DFT results

r²SCAN-L predicts that Mn$_2$GaSi in Cmmm has a total magnetic moment per atom of 1.05 μB/atom.

r²SCAN gives TaNb$_2$Ga in P4/mmm a ΔE$_f$ of -0.24 eV atom⁻¹.

PET-MAD-S 1.6 (machine-learned potential) predicts that HfMoN in P4/nmm has a volume per atom of 13.1 Å3/atom.

r²SCAN gives LaPdAs in I4$_1$md a density of 7.787 g/cm3, an avg. NN distance r$_{NN}$ of 2.736 Å, a unit-cell edge length a of 4.224 Å, a c-axis length of 15.31 Å and a mean bond length between the Pd site and its 3 nearest neighbours of 2.496 Å.